Computed values

1. charge-compensated Al-doped tetragonal HfO₂ (P42/nmc) with Al on 18.8% of cation sites and vacancies on 4.69% of O sites, zero pressure, one Hf₂₆Al₆O₆₁ SQS: DFT-r2SCAN (remark: the same calculation in r2SCAN+rVV10 missed its lab check; the polar phase is strongly distorted; the tetragonal cell is distorted, and is tetragonal only on average) energy relative to the polar Pca21 phase -75.1 meV per formula unit